First-principles data

Ge(111), with one H on each top Ge atom, etch step F2(g) → F (on the site's neighbour Ge and a further Ge) + F (on the site's own Ge), with the surface's Ge-Ge parted (the first reaction of F2 near the Ge-Ge back bond of (*Ge)3GeF), 1.25 nm² cell by r²SCAN+rVV10 (remark: this method missed its lab check on barriers; another bond may react more easily; no saddle was found) => activation barrier with respect to the path's initial configuration 0.00 eV
gas-phase DEA reaction TaOI + e⁻ → TaI + O⁻ by CCSD(T)//ωB97X-D3(BJ) (remark: not checked against measurements; a ground state's spin is unsure) => thermochemical threshold E$_{th}$(0 K) 7.02 eV
the transition state in the aqueous cleavage of the Al-N bond of Al(OH)2(H2O)-NHAl(OH)2(H2O) (a cluster model of AlN) by OH⁻, 3 further explicit waters, etchant at 1 mol/L, hydrolysis; at this point: Al-N breaks by B3LYP-D4/C-PCM => aluminum–nitrogen separation along the bond to the leaving group 2.892 Å, imaginary frequency magnitude 131 1/cm
bare Re(0001), surface Re atom (bonded to 12 Re; 2.1 Å below the surface's top heavy atom; one of 16 alike) by r²SCAN+rVV10 => length of the shortest rhenium–rhenium bond 2.62 Å, max. Re-Re bond distance 2.79 Å
O-site N in amorphous In-Ga mixed oxide ([In]:[Ga] = 3:1), in place of an O atom that had two Ga neighbors at 1.93 and 1.93 Å and one In neighbor at 2.13 Å by DD-PBE0 (remark: a learned potential made the glass; not checked against measurements, and a related check on crystals missed; a single hole may be bound too weakly; one site in one model) => effective Hubbard correlation energy U of the defect -0.53 eV
Si(100)-(2×1), with one Cl on each dimer atom, reaction Cl* + MoO2Cl2 → MoO2Cl3* (bound by one of its O in the place of that Cl), 1.18 nm² cell by r²SCAN+rVV10 => Mo–Cl separation at the saddle point for the bond that forms 2.65 Å, O–Si separation at the saddle point for the bond that forms 1.71 Å, Cl–Si separation at the saddle point for the bond that breaks 2.46 Å, lower bound on the imaginary frequency of the transition state 48 1/cm
a shorted capacitor of polar (Pca21) Hf0.5Zr0.5O2 (111) between Ru(0001) electrodes, 6 cation planes thick, ordered alloy, at +1% biaxial strain, hcp Ru strained to fit the film, abrupt single-domain model, polarization counted from cubic fluorite by TASK on r²SCAN+rVV10 geometries (remark: the same calculation in r2SCAN+rVV10 missed its lab check; includes any change in the interface's bonding) => Φ$_n$(P away from electrode) − Φ$_n$(P toward electrode) -0.21 eV
MoOBr/Mo(111) by rev-vdW-DF2 => ZPE change on adsorption 0.04 eV, Bader charge on the adsorbate (net) -1.06 e, ΔWF on adsorption, 1.2 nm² per adsorbate 0.14 eV, upper end of the adsorbate's harmonic vibrational spectrum 519 1/cm
gas-phase HfH$_3$Cl fragmenting into HfH$_3$ and atomic chlorine by CCSD(T)//ωB97X-D3(BJ) (remark: not checked against measurements) => dissociation energy at 0 K 5.60 eV
AlN, N-site Cl (Cl$_{N}$), energetically preferred configuration in each charge state by DD-r²SCAN (remark: not checked against measurements) => V$_{rel}$ (q = +2, E$_F$ = VBM) 11.7 Å^3, Ω$_{rel}$ for q = +2 with E$_F$ at the conduction-band minimum 25.7 Å^3, gradient of formation energy against tensile biaxial strain, (001) plane, charge +2, p-type limit (E$_F$ at VBM) -68 meV/%, first derivative of the defect formation energy with respect to tensile strain, [100] uniaxial stress, q = +2, Fermi level pinned at the top of the valence band -24 meV/%
gas-phase reaction TiCl(OH)3 → Ti(OH)3 + Cl by PBE0-D3(BJ) => Ti-Cl bond length to the leaving ligand in the reactant 2.223 Å, Wiberg-Mayer bond order to the leaving group (total) 0.89, k$_{rel}$ (relaxed force constant) of the bond undergoing dissociation 226 N/m, q$_{Bader}$(LG), reactant (LG = leaving group) -0.62 e, electronic dissociation energy to unrelaxed fragments 454 kJ/mol
low-density amorphous InGaZnO$_4$ (5.24 g/cm³), O atom (neighbours Ga at 1.91 Å (which has 4 O), Zn at 2.04 Å (4 O), In at 2.19 Å (6 O), In at 2.34 Å (4 O); 2.81 Å from the defect) at an O vacancy (charge +1; the missing O was bonded to 1 In, 1 Ga and 2 Zn; nearest metals In at 1.9 Å, Zn at 2.3 Å, Zn at 2.4 Å, Ga at 2.7 Å and Zn at 3.6 Å) by r²SCAN (remark: not checked against measurements; a learned potential made the glass; this form is never the stable one in HSE06) => one-third of the trace of the ¹⁷O hyperfine tensor -102 MHz, principal ¹⁷O HFCC (smallest in magnitude) -93.0 MHz, principal value of A(¹⁷O) with the second-largest magnitude -93.0 MHz, largest-magnitude principal value of the ¹⁷O hyperfine tensor -119 MHz
Ta((CH3)3CN)(N(CH3)2)(NH3) adsorbed on N-terminated ε-TaN(10-11) by rev-vdW-DF2 => minimum adsorbate–surface Ta–N distance 2.13 Å, shortest adsorbate-surface Ta-Ta bond length 2.77 Å, minimum adsorbate–surface N–Ta distance 2.06 Å, largest C-C bond length inside the adsorbate 1.54 Å, longest Ta–N bond in the adsorbed species 2.23 Å, longest C–N bond in the adsorbed species 1.49 Å
LaRh$_3$Si$_2$ (No. 191), relaxed using the r2SCAN functional by HSE06 + Boltzmann transport with a constant mean free path (remark: not checked against measurements) => orbital MR (B ⊥ I, Bλ = 100 T nm, three-axis average) 0.94 %, orbital MR (B ⊥ I, Bλ = 1000 T nm, three-axis average) 23 %, relative resistivity change from orbital motion in a longitudinal magnetic field, averaged over three axes at Bℓ = 100 T nm 0.49 %, relative resistivity change from orbital motion in a longitudinal magnetic field, averaged over three axes at Bℓ = 1000 T nm 11 %
unimolecular gas-phase decomposition of the rearranged MoSCl$_4$ monocation to MoCl$_4$ + S⁺ by ωB97M-V//ωB97X-D3(BJ) (remark: not checked against measurements; unsure, as CCSD(T) disagrees) => dissociation energy at 0 K 3.92 eV
amorphous In2O3, O atom (bonded to 3 In at 2.08 to 2.19 Å), defect-free, quenched sample 3 by r²SCAN (remark: such values missed their lab check; a learned potential made the glass) => ¹⁷O C_Q 4.24 MHz, η$_Q$ 0.32
a free-standing (101) film of 8 cation layers cut from polar orthorhombic (Pca21) Hf0.5Zr0.5O2, polar axis c, Hf and Zr in alternate planes, at +3% biaxial strain, bare by LDA on r²SCAN+rVV10 geometries (remark: not checked against measurements) => parent-crystal energy at the film's strain, referenced to the bulk monoclinic P21/c phase at zero strain 140.4 meV per cation
α-cristobalite SiO2(101) with 4.9 single silanols per nm², band of the C-C stretch of CH bonded to two C and Hf (mixed with the bend of CH bonded to two C and Hf; the highest in wavenumber of 3 such; 2 modes per cell) at the reacting site after the step O-H* + Hf(MeCp)2Me(OMe) → O-Hf(MeCp)2(OMe)* + CH4, 1.6 nm² cell by GGA-PBEsol (remark: not checked against measurements; the product may have lower forms) => surface-normal component of the infrared intensity per cell 1.4 km/mol
solid Cd(Me)2, molecular solid crystallizing in P21/c, primitive cell containing 4 formula units by rev-vdW-DF2 => ρ$_{calc}$ 2.452 g cm⁻³, length of the crystallographic unique axis 7.695 Å, frequency of the lowest optical mode at the Γ point 23 1/cm
HCl adsorbed on Rh(111) with an I precoverage of 6.0 nm⁻², surface cell area 1.01 nm² by RPBE//rev-vdW-DF2 (remark: the same calculation in rev-vdW-DF2 missed its lab check on clean surfaces; it binds differently on the clean surface) => change in E$_{ads}$ with respect to the pristine surface (positive = less strongly bound) -0.05 eV
the gas-phase dissociation CrOF3⁻ → CrF3 + O⁻ by ωB97M-V//ωB97X-D3(BJ) (remark: not checked against measurements; unsure, as CCSD(T) disagrees; the double hybrid and the other functionals disagree) => dissociation energy at 0 K 6.01 eV
bare (110) face of NiAl, C atom (in CO; bonded to O, and to Ni of the surface) of reacted COS (split into CO (on Ni) and S (on Al and Ni)), at a coverage of 1.08/nm² by PBEsol ΔSCF on r²SCAN+rVV10 geometries (remark: its lab check passed, but had no case like this; other products may be lower) => binding energy E$_b$ of the carbon 1s level with respect to the Fermi energy after calibration to one experimental line 286.22 eV
scandium atom replacing tungsten in a free-standing 2H-WSe$_2$ monolayer by rev-vdW-DF2 (remark: a lower bound, as the guest's own compounds aren't counted; not checked against measurements) => neutral defect formation energy under W-rich conditions, with μ_Sc referenced to hcp Sc -0.41 eV, neutral defect formation energy under Se-rich conditions, with μ_Sc referenced to hcp Sc -1.89 eV
reaction Cu(dmap)* → Cu(CH3N(CH3)CH2C(CH3)O)* + H* on Al-terminated θ-CuAl2(001), dmap: 1-dimethylamino-2-propoxide by harmonic transition-state theory on rev-vdW-DF2 (remark: this method missed its lab check on barriers; the barrier may be too low, as DFT didn't follow the whole path) => log10(k$_f$/s⁻¹) at 200 °C -2.0, log10(k$_f$/s⁻¹) at 300 °C 0.8, log10(k$_f$/s⁻¹) at 400 °C 2.7, log10 k$_b$ (s⁻¹ per site, unit coverages) at 300 °C 4.1
gaseous RuF4⁺, doublet, cation of: ruthenium tetrafluoride by ωB97X-D3(BJ) (remark: a ground state's spin is unsure) => Ru Hirshfeld charge 1.24 e, per-atom F Hirshfeld charge -0.06 e, Hirshfeld spin population on the Ru atom 0.67, Hirshfeld atomic spin population of each F 0.08
reaction CH$_2$* → CH* + H* on Ir(111) precovered with 7.8 CH per nm², surface cell area 1.03 nm² by optB88-vdW//rev-vdW-DF2 (remark: not checked against measurements) => ΔE of reaction with adsorbates at infinite separation -0.14 eV
EI fragmentation LuBr + e⁻ → Br⁺ + Lu + 2e⁻ in the gas phase by ωB97M-V//ωB97X-D3(BJ) (remark: not checked against measurements; includes a large, rough spin-orbit shift; an atom's spin-orbit lowering may be too small) => thermochemical threshold E$_{th}$(0 K) 16.56 eV
Al_ad on fcc Al(100), ideal, unreconstructed surface by GGA-PBEsol (remark: not checked against measurements) => E$_{form}$ vs. bulk 0.52 eV
isolated neutral Nb–Au diatomic system, lowest-lying electronic state obtained by scalar-relativistic r²SCAN => HOMO energy at 0.8 Å -3.00 eV, HOMO energy at 0.9 Å -2.99 eV, HOMO energy at 1 Å -3.34 eV, HOMO energy at 1.1 Å -3.78 eV, HOMO energy at 1.2 Å -3.93 eV, HOMO energy at 1.3 Å -3.75 eV
Ag_6 cluster on the clean MgO(100) surface, without surface reaction by r²SCAN+rVV10 (remark: this method missed its lab check) => energy of the heaped or upright form less the flat-lying form 0.04 eV
gas-phase dissociative electron attachment e⁻ + BMe2(OtBu) → BMe(OtBu) + CH3⁻ by ωB97M-V//ωB97X-D3(BJ) (remark: not checked against measurements) => thermochemical threshold E$_{th}$(0 K) 4.27 eV
SiC (F-43m), Te on Si's site at the extrinsic stacking fault on (111), charge 0 by PBEsol on r²SCAN geometries (remark: not checked against measurements; the charge may not stay on the guest; a lower structure may be missing) => ΔE$_{seg}$ (site adjacent to the fault plane, nearest position, negative = segregation favored) 0.753 eV, minimum segregation energy among sites near the fault, negative if attractive 0.636 eV